Simulation summary

At the r2SCAN+rVV10 level, the (102) face of LiCaAs (space group Pnma) shows a surface formation energy of 0.96 J/m2.
At the DFT-r2SCAN level, Fe₆RuRh (space group Pmma) (remark: the magnetic order is undecided) shows a net magnetic moment μ of 2.17 μB/atom.
At the DFT-r2SCAN level, MgRuS2 (space group P-3m1) shows a modulus of rigidity (G) of 61 GPa and a Young's modulus E of 156 GPa.
According to DFT-r2SCAN, the (203) face of KAlSb₄ (space group Pnma) (remark: may be polar) has a surface formation energy of 0.48 J/m2.
According to DFT-r2SCAN, TaIr₂ (space group Cmmm) has a ρ_calc of 20.57 g/cm³, an energy above the convex hull of competing phases of -4 meV atom⁻¹, a cohesive energy (E_coh) of 8.12 eV per atom and a N(EF) of 0.42 per eV per atom.
At the DFT-HSE06 level, Na₁₃Nb₄O₁₇ (space group P1̄) shows a calculated VBM–CBM gap of 2.90 eV.
According to DFT-r2SCAN, the (111) face of ZrOsIrAl (space group F4̄3m) (remark: may be polar) has a surface formation energy of 2.91 J/m2.
According to DFT-r2SCAN, the (151) surface of Sm3Si2B12 (space group Cmmm) has an E_vac − EF of 3.84 eV.
According to r2SCAN+U, Pb₂HfO₄ (space group R3̄m) has a modulus of rigidity (G) of 13 GPa and a Young's modulus E of 33 GPa.
At the DFT-r2SCAN level, the (130) face of Ti₃SiC (space group Cmcm) (remark: on (130), next to Si and Ti) shows a r²SCAN co-adsorption energy of adjacent H₂ fragments of -1.69 eV.
At the DFT-r2SCAN level, Y₃Ni₂CuSi₅Se (space group Pmmn) shows a ρ_calc of 5.45 g/cm³, an energy above the convex hull of competing phases of 58 meV atom⁻¹, a cohesive energy (E_coh) of 5.22 eV per atom and a N(EF) of 0.23 per eV per atom.
According to DFT-r2SCAN, La₃PdGa (space group Cmmm) has a net magnetic moment μ of 0.00 μB/atom.